PBEsol (partly with r2SCAN force constants) + T-matrix and Boltzmann transport gives P on O's site in bixbyite In2O3 (Ia-3) (charge +1, P relaxed off the site, no free-carrier scattering, 1e20 defects/cm³) (remark: the same calculation in r2SCAN missed its lab check on dopants that give free carriers; the defect's scattering is probably a little low) a mean phonon-defect scattering rate (0.5 THz) of 0.18 ns⁻¹, a mean phonon-defect scattering rate (1 THz) of 3.4 ns⁻¹, a mean phonon-defect scattering rate (1.5 THz) of 25 ns⁻¹, a mean phonon-defect scattering rate (2 THz) of 85 ns⁻¹, a mean phonon-defect scattering rate (3 THz) of 110 ns⁻¹ and a mean phonon-defect scattering rate (4 THz) of 93 ns⁻¹.
scalar-relativistic CCSD(T) predicts that the As + Lu system (two neutral atoms in free space) (most stable electronic state found, E = 0 for the dissociated atoms) (remark: not checked against measurements) has an interaction energy (2 Å apart) of -0.468 eV and an interaction energy (2.2 Å apart) of -2.177 eV.